According to Boltzmann equation in PET-MAD, on a structure that the potential relaxed and DFT didn't, Cu9Cd3SnSb3S13 (R3) (temperature: 300) has a direction-averaged lattice thermal conductivity at 300 K from the phonon BTE with a machine-learning interatomic potential of 0.50 W/mK, a phonon thermal conductivity in the direction of highest conductivity at 300 K from Boltzmann transport calculations with an ML potential of 0.53 W/mK, a lattice thermal conductivity along the least conductive direction at 300 K (BTE, machine-learned potential) of 0.48 W/mK, a ratio of κL along the most conductive direction to that along the least conductive at 300 K (Boltzmann transport, ML interatomic potential) of 1.11, a directionally averaged lattice thermal conductivity κL of the isotopically pure crystal at 300 K from the phonon BTE with an ML potential of 0.50 W/mK and a mode-averaged relative phonon linewidth ⟨Γ/ω⟩ (MLFF + BTE, 300 K) of 6.54 %.

According to HSE06, KGa3Al2SnP6 (P63mc) has a calculated Eg of 0.86 eV.

According to r²SCAN, Ge4Si5O18 (C2) has a bulk modulus B of 42 GPa.

At the HSE06 level, Mg2AlTaO6 (R3) (temperature: 300) shows a κL,c (300 K, BTE, HSE06) of 6.95 W/mK.

At the r²SCAN level, Hf3CN(001) surface (Fddd) shows a surface energy σ of 2.36 J/m2.

According to r2SCAN, with independent particles, LiMgBi (Cmmm) (gap: own, wavelength: 365, period: 100, width: 30, height: 150) has a film n at 365 nm of 2.79 and a film k at 365 nm of 2.25.

According to an optimally tuned hybrid with spin-orbit coupling, Ba3TeO6 (I4/m) has a calculated Eg of 6.05 eV.

According to r2SCAN+rVV10, the (021) surface of SbOCl2 (Fddd) (remark: may be polar) has a surface energy σ of 0.14 J/m2.

At the r²SCAN level, C14 Laves phase MgZn2 shows a ρ(300 K) for 8 nm × 8 nm wire (r2SCAN, SOC-corrected where applicable) of 28.7 micro-ohm cm, an electron Drude lifetime τD at T = 300 K from r2SCAN, with spin–orbit correction if any of 14.7 fs, a ρph(77 K) from Ziman's formula (r2SCAN, with any SOC correction) of 1.90 micro-ohm cm, an ωp (r2SCAN + SOC correction, if any) of 5.30 eV, a temperature coefficient of the phonon-limited resistivity at 300 K (r2SCAN, with any spin-orbit correction) of 0.361 % per K and a resistivity anisotropy ρ_max/ρ_min (r2SCAN, with any spin-orbit correction) of 1.01.

According to HSE06, NaZn2ScO4 (R-3m) has a calculated Eg of 3.79 eV.

According to r²SCAN, Sr3PbO4(210) surface (Pm-3m) has a surface energy σ of 0.76 J/m2.

At the r²SCAN level, Ru2Si (Pnma) (spin-orbit: if heavy) shows a ρ(300 K) for 8 nm × 8 nm wire (r2SCAN, SOC-corrected where applicable) of 35.0 micro-ohm cm.

According to r2SCAN+U, LiMoO2 (C2/m) has a heat of formation of -2.06 eV atom⁻¹.

At the r2SCAN+U level, MgMnTeO6 (P312) shows a bulk modulus B of 135 GPa.

At the r²SCAN level, Rb4Pt3S5 (P63/mcm) (temperature: 300) shows a lattice thermal conductivity along the c axis at 300 K (BTE, r2SCAN) of 0.46 W/mK.

According to r²SCAN, Au4Be3 (P4/mmm) has a heat of formation of -0.09 eV atom⁻¹.